Simulation summary

## Sn$_{3}$Ge$_{2}$Si$_{3}$ in Cm, No. 8
SG4 results
energy of mixing from Ge5Si3 and Sn5Si3 in the Cm structure: 26.93 meV/atom